First-principles data

Gallium-site osmium in wurtzite gallium nitride (charge +3, spin 1, about C3v symmetry, nucleus: Ga with 4 N at 1.91 to 2.09 Å, 3.24 Å from the atom with the most spin, mean of 3 alike) was studied in PBEsol on HSE06 geometries (remark: the isotropic part lacks core polarization), where its isotropic hf interaction constant a of ⁶⁹Ga equals 30.8 MHz and its b(⁶⁹Ga) (axial hf term, A∥ = a + 2b) equals 4.39 MHz.